- BeZn2SeTe2 in P3m1, (11-20) surface, 8.2 Å film: HISS electron affinity χ 3.01 eV
- YFBr2, point defect Vac(F)^0 in a sheet, 36-atom simulation cell: HSE06 hybrid DFT electron affinity χ 3.25 eV
- BaSr2CrF8 in P-1, (110) face, thickness t = 3.5 Å: HSE06 hybrid DFT electron affinity χ 1.60 eV
- lithium cyanamide in I4/mmm, (100) face, thickness t = 7.3 Å: r2SCAN meta-GGA electron affinity χ 1.02 eV
- MgCdSSe in Pmc21, (010) face, thickness t = 7.2 Å: r2SCAN meta-GGA electron affinity χ 3.93 eV
- ilmenite-type magnesium metagermanate in R-3, (10-11) face, thickness t = 8.2 Å: SCAN electron affinity χ 3.17 eV
- VPt3S3Se5 in Cm, sheet, 1-layer: r2SCAN meta-GGA (remark: doubtful) electron affinity χ 5.16 eV
- Mg2HfO4 in C2/m, (100) surface, 10.6 Å film: r2SCAN meta-GGA electron affinity χ 1.96 eV